First-principles data

Calculations on Co1 Pt1 Ru2 Si5 in P3m1, No. 156 with HSE yield a computed VBM–CBM gap of 0.00 eV.
With optB88-vdW, we obtain for MnRh$_2$Cd$_4$ in P4/mmm a net magnetic moment μ of 0.00 μB/atom.
With HSE, we obtain for CaLi$_4$P$_2$ in R-3m a computed VBM–CBM gap of 1.75 eV.
With DD-r2SCANH, we obtain for scheelite-type BaMoO$_4$ (+3% uniaxial strain along [100]) a computed VBM–CBM gap of 6.99 eV. In the lab, unstrained BaMoO4 (scheelite, I41/a) shows an optical gap of 4.47 eV (powder, ball-milled 30 min at 850 rpm, crystallite size 27 nm, UV-Vis absorption).
Calculations on Zn2SSe in R3m (at 1.5 GPa) with Stillinger-Weber (force field) yield a mean atomic volume of 21.1 Å^3/atom.
Calculations on ordered Co3Al0.5Ga0.5Si2 in P6/mmm with HSE yield a density of electronic states g(E) within roughly 0.4 eV on either side of the Fermi level of 0.208 states/eV per atom and a largest local magnetic moment (spin contribution) of 1.202 μ_B.
With rev-vdW-DF2, we obtain for Nb$_2$CN in P-3m1 (+0.75% biaxial strain in the (10-10) plane) a density of electronic states g(E) within roughly 0.4 eV on either side of the Fermi level of 0.405 states/eV per atom.
With evGW0@r2SCAN, we obtain for Ti$_3$Ni$_3$PtP$_4$ in Cm a computed VBM–CBM gap of 0.88 eV.
With DFT-LDA, we obtain for NaSbTe$_2$ in C2/c a mean atomic volume of 29.4 Å^3/atom.
With GGA-PBEsol, we obtain for Mn$_7$Pd$_9$ in I4/mmm (remark: not the ground state) a density of electronic states g(E) within roughly 0.4 eV on either side of the Fermi level of 0.485 states/eV per atom, a spin polarisation in the vicinity of the Fermi level of -19.82 % and a largest local magnetic moment (spin contribution) of 3.896 μ_B.
With DFT-LDA, we obtain for Na$_2$VS$_2$F in C2/m a net magnetic moment μ of 0.00 μB/atom.
Calculations on Cs6TeSO8F2 in F-43m (-1.5% biaxial strain in the (111) plane) with r²SCAN (remark: doubtful) yield a reciprocal of the direction-averaged inverse hole effective mass of 3.892 mₑ.
With mBJ, we obtain for In6WO12 in R-3 (+1.8% shear strain between [1-100] and [0001]) a computed minimum direct band gap of 4.008 eV.
Calculations on RbNa$_2$Au$_3$BiP in R3m with HSE yield an enthalpy of formation of -0.40 eV per atom.
Calculations on Ba$_6$Ni$_5$O$_{15}$ in R32 (-1% biaxial strain in the (10-10) plane) with GGA-PBEsol yield a computed VBM–CBM gap of 0.00 eV.
Calculations on ZnY$_2$SiN$_4$ in I-42m with HSE yield a mean atomic volume of 14.1 Å^3/atom.